Simulation summary

* HgMg<sub>5</sub>S<sub>3</sub>Se<sub>3</sub> in P3m1, #156: PET-OMat-S+D3(BJ) (machine-learned potential) shear modulus (VRH average) 15.00 GPa, polycrystalline Young's modulus (Hill) 41.12 GPa, elastic constant C<sub>11</sub> 78.63 GPa, elastic constant C<sub>12</sub> 43.52 GPa, elastic constant C<sub>13</sub> 37.46 GPa, elastic constant C<sub>33</sub> 83.79 GPa
* barium copper boride (BaCu<sub>3</sub>B<sub>2</sub>) in P6/mmm, #191: PET-MAD-S 1.6 (machine-learned potential) shear modulus (VRH average) 43.62 GPa, polycrystalline Young's modulus (Hill) 115.9 GPa, elastic constant C<sub>11</sub> 164.4 GPa, elastic constant C<sub>12</sub> 79.21 GPa, elastic constant C<sub>13</sub> 88.26 GPa, elastic constant C<sub>33</sub> 171.6 GPa
* MgNbNi2 in P4/mmm: PET-OMat-S (machine-learned potential) shear modulus (VRH average) 47.98 GPa, polycrystalline Young's modulus (Hill) 126.5 GPa, elastic constant C<sub>11</sub> 166.1 GPa, elastic constant C<sub>12</sub> 69.55 GPa, elastic constant C<sub>13</sub> 107.5 GPa, elastic constant C<sub>33</sub> 148.9 GPa
* intermetallic Hf<sub>3</sub>NbNi<sub>2</sub> in Fmm2, #42: PET-OMat-S (machine-learned potential) shear modulus (VRH average) 34.35 GPa, polycrystalline Young's modulus (Hill) 95.02 GPa, Poisson's ratio ν<sub>H</sub> in the Hill approximation 0.383, polycrystalline longitudinal elastic wave velocity v<sub>l</sub> 3.899 km s⁻¹, transverse elastic wave velocity in the polycrystal 1.697 km s⁻¹, θ<sub>D</sub> from the mean sound velocity 220.6 K
* Cd<sub>3</sub>MgS<sub>3</sub>Te in R3m, #160: PET-OMAD-S (machine-learned potential) shear modulus (VRH average) 16.12 GPa, polycrystalline Young's modulus (Hill) 43.85 GPa, elastic constant C<sub>11</sub> 77.17 GPa, elastic constant C<sub>12</sub> 41.23 GPa, elastic constant C<sub>13</sub> 37.43 GPa, elastic constant C<sub>33</sub> 84.34 GPa
* Ba<sub>5</sub>Te<sub>3</sub>SSe in Cm, #8: SevenNet-0 (machine-learned potential) shear modulus (VRH average) 11.45 GPa, polycrystalline Young's modulus (Hill) 30.83 GPa, Poisson's ratio ν<sub>H</sub> in the Hill approximation 0.347, polycrystalline longitudinal elastic wave velocity v<sub>l</sub> 3.151 km s⁻¹, transverse elastic wave velocity in the polycrystal 1.526 km s⁻¹, θ<sub>D</sub> from the mean sound velocity 149.4 K
* cesium sodium cadmium telluride (CsNaCdTe<sub>2</sub>) in I-4m2, #119: PET-OMat-S (machine-learned potential) shear modulus (VRH average) 7.93 GPa, polycrystalline Young's modulus (Hill) 20.24 GPa, elastic constant C<sub>11</sub> 32.92 GPa, elastic constant C<sub>12</sub> 8.15 GPa, elastic constant C<sub>13</sub> 8.25 GPa, elastic constant C<sub>33</sub> 22.46 GPa
* CrPt5 in P-62m: SevenNet-l3i5 (machine-learned potential) (remark: not the ground state) shear modulus (VRH average) 53.48 GPa, polycrystalline Young's modulus (Hill) 147.9 GPa, elastic constant C<sub>11</sub> 296.8 GPa, elastic constant C<sub>12</sub> 190.4 GPa, elastic constant C<sub>13</sub> 157.7 GPa, elastic constant C<sub>33</sub> 287.6 GPa
* Ba2SrMoO6 in Fm-3m: GGA-PBEsol (remark: doubtful: two programs disagree under PBEsol) shear modulus (VRH average) 30.23 GPa, polycrystalline Young's modulus (Hill) 83.39 GPa, Poisson's ratio ν<sub>H</sub> in the Hill approximation 0.379
* intermetallic PdNiSn<sub>4</sub> in R-3m, #166: PET-OMat-S (machine-learned potential) shear modulus (VRH average) 9.38 GPa, polycrystalline Young's modulus (Hill) 26.99 GPa, elastic constant C<sub>11</sub> 82.38 GPa, elastic constant C<sub>12</sub> 69.69 GPa, elastic constant C<sub>13</sub> 70.10 GPa, elastic constant C<sub>33</sub> 82.83 GPa
* titanium ruthenium iron germanide (TiRuFeGe) in F-43m, #216: GGA-PBEsol shear modulus (VRH average) 120.2 GPa, polycrystalline Young's modulus (Hill) 309.1 GPa, elastic constant C<sub>11</sub> 407.3 GPa, elastic constant C<sub>12</sub> 156.9 GPa, elastic constant C<sub>44</sub> 117.0 GPa, Poisson's ratio ν<sub>H</sub> in the Hill approximation 0.286
* indium thallium aluminum antimonide (InTlAl<sub>3</sub>Sb<sub>5</sub>) in Imm2, #44: PET-OMat-S (machine-learned potential) shear modulus (VRH average) 21.62 GPa, polycrystalline Young's modulus (Hill) 55.44 GPa, Poisson's ratio ν<sub>H</sub> in the Hill approximation 0.282, polycrystalline longitudinal elastic wave velocity v<sub>l</sub> 3.748 km s⁻¹, transverse elastic wave velocity in the polycrystal 2.065 km s⁻¹, θ<sub>D</sub> from the mean sound velocity 213.5 K
* Ti2HfNbC4 in P4mm: PET-MAD-S 1.6 (machine-learned potential) shear modulus (VRH average) 181.2 GPa, polycrystalline Young's modulus (Hill) 435.3 GPa, elastic constant C<sub>11</sub> 483.9 GPa, elastic constant C<sub>12</sub> 153.1 GPa, elastic constant C<sub>13</sub> 92.34 GPa, elastic constant C<sub>33</sub> 541.8 GPa
* In<sub>3</sub>GaAsBi<sub>3</sub> in R3m, #160: GGA-PBEsol shear modulus (VRH average) 15.33 GPa, polycrystalline Young's modulus (Hill) 40.82 GPa, elastic constant C<sub>11</sub> 61.96 GPa, elastic constant C<sub>12</sub> 32.30 GPa, elastic constant C<sub>13</sub> 26.23 GPa, elastic constant C<sub>33</sub> 69.72 GPa
* cesium scandium cadmium bromide (CsScCdBr<sub>6</sub>) in P312, #149: LDA shear modulus (VRH average) 5.22 GPa, polycrystalline Young's modulus (Hill) 14.24 GPa, elastic constant C<sub>11</sub> 29.52 GPa, elastic constant C<sub>12</sub> 15.82 GPa, elastic constant C<sub>13</sub> 14.97 GPa
* lanthanum silver gold silicide (La<sub>2</sub>Ag<sub>3</sub>AuSi<sub>4</sub>) in C222, #21: PET-OMat-S (machine-learned potential) shear modulus (VRH average) 51.88 GPa, polycrystalline Young's modulus (Hill) 131.9 GPa, largest normal-mode wavenumber at the simulation cell's Brillouin-zone center 409.9 cm⁻¹, LaAg<sub>2</sub>Si<sub>2</sub>–LaAu<sub>2</sub>Si<sub>2</sub> mixing energy (I4/mmm endmembers as reference) -5.966 meV per atom, Poisson's ratio ν<sub>H</sub> in the Hill approximation 0.271, polycrystalline longitudinal elastic wave velocity v<sub>l</sub> 4.653 km s⁻¹
* Ga2TeSe in R3m: rev-vdW-DF2 shear modulus (VRH average) 16.66 GPa, polycrystalline Young's modulus (Hill) 41.52 GPa, elastic constant C<sub>11</sub> 77.35 GPa, elastic constant C<sub>12</sub> 19.44 GPa, elastic constant C<sub>13</sub> 11.72 GPa
* calcium bismuth zirconium oxide (CaBi<sub>2</sub>ZrO<sub>6</sub>) in R-3, #148: r²SCAN shear modulus (VRH average) 49.68 GPa, polycrystalline Young's modulus (Hill) 124.3 GPa, elastic constant C<sub>11</sub> 166.2 GPa, elastic constant C<sub>12</sub> 72.40 GPa, elastic constant C<sub>13</sub> 36.78 GPa
* scandium indium yttrium nitride (Sc<sub>2</sub>In<sub>2</sub>YN<sub>5</sub>) in R3m, #160: PET-OMAD-S+D3(BJ) (machine-learned potential) shear modulus (VRH average) 111.6 GPa, polycrystalline Young's modulus (Hill) 279.2 GPa, elastic constant C<sub>11</sub> 357.3 GPa, elastic constant C<sub>12</sub> 112.9 GPa, elastic constant C<sub>13</sub> 98.05 GPa, elastic constant C<sub>33</sub> 349.7 GPa
* CaIn<sub>2</sub>PbI<sub>3</sub>Br<sub>3</sub> in P1, #1: HSE shear modulus (VRH average) 5.41 GPa, polycrystalline Young's modulus (Hill) 14.29 GPa, largest normal-mode wavenumber at the simulation cell's Brillouin-zone center 174.8 cm⁻¹, CaIn<sub>2</sub>PbBr<sub>6</sub>–CaIn<sub>2</sub>PbI<sub>6</sub> mixing energy (R3 endmembers as reference) 4.990 meV per atom, Poisson's ratio ν<sub>H</sub> in the Hill approximation 0.319, polycrystalline longitudinal elastic wave velocity v<sub>l</sub> 2.157 km s⁻¹
* hafnium zirconium vanadium nitride (Hf<sub>2</sub>ZrVN<sub>4</sub>) in P-6m2, #187: PET-MAD-S 1.6 (machine-learned potential) shear modulus (VRH average) 174.8 GPa, polycrystalline Young's modulus (Hill) 426.9 GPa, elastic constant C<sub>11</sub> 500.4 GPa, elastic constant C<sub>12</sub> 137.2 GPa, elastic constant C<sub>13</sub> 110.5 GPa, elastic constant C<sub>33</sub> 579.9 GPa
* Y2SnS4 in C2/m: MACE-MPA-0 (machine-learned potential) shear modulus (VRH average) 22.24 GPa, polycrystalline Young's modulus (Hill) 58.15 GPa, Poisson's ratio ν<sub>H</sub> in the Hill approximation 0.307, polycrystalline longitudinal elastic wave velocity v<sub>l</sub> 4.628 km s⁻¹, transverse elastic wave velocity in the polycrystal 2.440 km s⁻¹, θ<sub>D</sub> from the mean sound velocity 270.8 K
* intermetallic CaAg<sub>5</sub> in F-43m, #216: MACE-MPA-0 (machine-learned potential) shear modulus (VRH average) 23.72 GPa, polycrystalline Young's modulus (Hill) 62.85 GPa, elastic constant C<sub>11</sub> 83.36 GPa, elastic constant C<sub>12</sub> 48.16 GPa, elastic constant C<sub>44</sub> 28.96 GPa, Poisson's ratio ν<sub>H</sub> in the Hill approximation 0.325
* intermetallic TiMoZn<sub>4</sub> in F-43m, #216: SevenNet-0 (machine-learned potential) shear modulus (VRH average) 44.76 GPa, polycrystalline Young's modulus (Hill) 120.5 GPa, elastic constant C<sub>11</sub> 183.6 GPa, elastic constant C<sub>12</sub> 103.9 GPa, elastic constant C<sub>44</sub> 48.34 GPa, Poisson's ratio ν<sub>H</sub> in the Hill approximation 0.346